First-principles data

[ωB97M-V//ωB97X-D3(BJ)] gas-phase elimination of an atomic fluorine anion from IrF2(OH)⁻ to leave IrF(OH) (remark: not checked against measurements): dissociation energy at 0 K = 2.68 eV
[ωB97M-V//ωB97X-D3(BJ)] SiCl3(SH)⁻(g) → SiCl3(g) + SH⁻(g) (remark: not checked against measurements): dissociation energy at 0 K = 2.21 eV
[ωB97M-V//ωB97X-D3(BJ)] gas-phase dissociation SiMe3(vinyl)⁺ → SiMe2(vinyl) + CH3⁺ (remark: not checked against measurements): dissociation energy at 0 K = 4.59 eV
[ωB97M-V//ωB97X-D3(BJ)] anion dissociation (TiCl(NH2)2⁻ → Ti(NH2)2⁻ + Cl, gas phase) (remark: not checked against measurements; a ground state's spin is unsure): dissociation energy at 0 K = 5.17 eV
[ωB97M-V//ωB97X-D3(BJ)] gas-phase dissociation MoCl3(NMe2)⁻ → MoCl3 + NMe2⁻ (remark: not checked against measurements): dissociation energy at 0 K = 4.57 eV
[ωB97M-V//ωB97X-D3(BJ)] gas-phase dissociation Ni(acac)2⁺ → Ni(acac) + acac⁺ (rearranged), acac: acetylacetonato (remark: not checked against measurements; a ground state's spin is unsure; spin-contaminated): dissociation energy at 0 K = 4.17 eV
[ωB97M-V//ωB97X-D3(BJ)] the gas-phase dissociation WSCl3⁻ → WCl3 + S⁻ (remark: not checked against measurements): dissociation energy at 0 K = 5.26 eV
[ωB97M-V//ωB97X-D3(BJ)] the gas-phase dissociation TaCpCl4⁻ → TaCpCl3 + Cl⁻ (remark: not checked against measurements): dissociation energy at 0 K = 2.12 eV
[ωB97M-V//ωB97X-D3(BJ)] the gas-phase dissociation SiCpMe⁻ (rearranged) → SiCp⁻ (rearranged) + CH3 (remark: not checked against measurements; a ground state's spin is unsure): dissociation energy at 0 K = 2.53 eV
[ωB97M-V//ωB97X-D3(BJ)] gas-phase elimination of atomic oxygen from LaOCl⁺ yielding LaCl⁺ (remark: not checked against measurements): dissociation energy at 0 K = 4.36 eV
[ωB97M-V//ωB97X-D3(BJ)] gas-phase dissociation ZnEt(OEt)⁻ → Zn(OEt)⁻ + C2H5 (remark: not checked against measurements; the ion is at best metastable): dissociation energy at 0 K = 1.13 eV
[ωB97M-V//ωB97X-D3(BJ)] gas-phase dissociation MoMeF2⁺ → MoF2 + CH3⁺ (remark: not checked against measurements): dissociation energy at 0 K = 3.89 eV
[ωB97M-V//ωB97X-D3(BJ)] gas-phase reaction RuH(PF3)⁻ → RuH⁻ + PF3 (remark: not checked against measurements; spin-contaminated): dissociation energy at 0 K = 2.59 eV
[ωB97M-V//ωB97X-D3(BJ)] the gas-phase dissociation Ru(allyl)⁻ → Ru + allyl⁻ (remark: not checked against measurements; a ground state's spin is unsure; spin-contaminated; lacks the spin-orbit correction; an atom's spin-orbit lowering may be too small): dissociation energy at 0 K = 2.60 eV
[ωB97M-V//ωB97X-D3(BJ)] gas-phase elimination of atomic fluorine from C3F6⁺ yielding CF2CFCF2⁺, parent molecule: hexafluoropropene (remark: not checked against measurements): dissociation energy at 0 K = 2.49 eV
[ωB97M-V//ωB97X-D3(BJ)] gas-phase dissociation InMe(iPr)⁻ → In(iPr)⁻ + CH3 (remark: not checked against measurements): dissociation energy at 0 K = 2.24 eV
[ωB97M-V//ωB97X-D3(BJ)] gas-phase dissociation Co(EtCp)H⁺ (rearranged) → Co(EtCp)⁺ + H (remark: not checked against measurements): dissociation energy at 0 K = 2.32 eV
[ωB97M-V//ωB97X-D3(BJ)] gas-phase elimination of an atomic iodine anion from SnCl2I⁻ to leave SnCl2 (remark: not checked against measurements): dissociation energy at 0 K = 1.78 eV
[ωB97M-V//ωB97X-D3(BJ)] gas-phase dissociation iPr-amd⁺ (rearranged) → (CH3)2CHNCNCH(CH3)2 + CH3⁺, parent molecule: the neutral radical of the N,N'-diisopropylacetamidinato ligand (remark: not checked against measurements): dissociation energy at 0 K = 5.31 eV
[ωB97M-V//ωB97X-D3(BJ)] loss of a neutral Re atom from gaseous ReBr⁺ to give Br⁺ (remark: not checked against measurements; includes a large, rough spin-orbit shift): dissociation energy at 0 K = 6.40 eV
[ωB97M-V//ωB97X-D3(BJ)] gas-phase fragmentation [C3F8]⁺ → [C2F5]⁺ + CF3, parent molecule: octafluoropropane (remark: not checked against measurements): dissociation energy at 0 K = 0.96 eV
[ωB97M-V//ωB97X-D3(BJ)] the gas-phase dissociation triazole⁺ → C2H2N3⁺ (SMILES C1=NC=N[N]1) + H, parent molecule: 1,2,4-triazole (remark: not checked against measurements; a ground state's spin is unsure): dissociation energy at 0 K = 5.03 eV
[ωB97M-V//ωB97X-D3(BJ)] gas-phase dissociation SeMe(SiH3)⁻ (in loosely held pieces) → Se(SiH3) + CH3⁻ (remark: not checked against measurements): dissociation energy at 0 K = 2.59 eV
[ωB97M-V//ωB97X-D3(BJ)] the gas-phase dissociation ZrCpBr2⁺ → ZrBr2⁺ + Cp (remark: not checked against measurements): dissociation energy at 0 K = 5.07 eV